BEEF-vdW, on RPBE's structures predicts that Ti2CN (001) (space group #123) has an E_ads(Cl) from BEEF-vdW of -1.21 eV.